4H-GeC (P63mc) (ε_biax = -2% in the (0001) plane) was studied in PBEsol, where its electron effective mass m* equals 0.35 mₑ.
Within rSCAN, TiSiC2 (P3m1) (remark: doubtful) is found to have an electron effective mass m* of 0.94 mₑ.